Na3LiS4 [P-3m1], +2.4% biaxial strain in the (0001) plane, other dimensions held by vdW-DF-cx => effective mass of electrons 0.82 m₀
MgHgI₄ [No. 115] by PBE+D3(BJ) => effective mass of electrons 0.33 m₀
MgZnO₂ [No. 156] by DFT-PBEsol => effective mass of electrons 0.25 m₀
GeSi₅N₈ [No. 6] by DFT-PBE => effective mass of electrons 0.46 m₀